DFT results

Crystal	Space group	Method	Remark	CBM effective mass [m_e]
Ba<sub>4</sub>O<sub>3</sub>	P-43m, no. 215	r²SCAN+D3(BJ)	-	0.32
Na2Al2SSe3	C2	r²SCAN+D3(BJ)-ATM	-	0.26
MgAgGaSe<sub>3</sub>	Cm, no. 8	r²SCAN	-	0.14
CaHfN2	I-42d	mTASK	-	1.31
KSnS<sub>3</sub>	P-1, no. 2	GGA-PBEsol	-	0.64
ordered Sr<sub>0.5</sub>Ca<sub>0.5</sub>O<sub>2</sub>	C2, no. 5	vdW-DF2	-	1.37
Fr2Ga2P2O	C2/m	r²SCAN	-	0.30
Na<sub>2</sub>GaF<sub>5</sub>	P4/mmm, no. 123	AK13	-	1.10
K2NaSc3Se6	Cm	GGA-PBEsol	doubtful	0.75
MgIn<sub>2</sub>Se<sub>2</sub>S<sub>2</sub>	P1, no. 1	DFT-LDA	-	0.16
LaPtSbO<sub>6</sub>	P312, no. 149	TASK	doubtful	1.74
Li<sub>2</sub>SrCaSb<sub>2</sub>	P-3m1, no. 164	TASK	-	0.43
K<sub>2</sub>HgCl<sub>4</sub>	C2/m, no. 12	r²SCAN+D3(BJ)-ATM	-	0.51
CsZnSb	P-6m2	GGA-PBEsol	-	0.05
Ba2LuAsO6	Fm-3m	r²SCAN	-	0.39
Mg2Zn3STe4	R3m	r²SCAN	-	0.16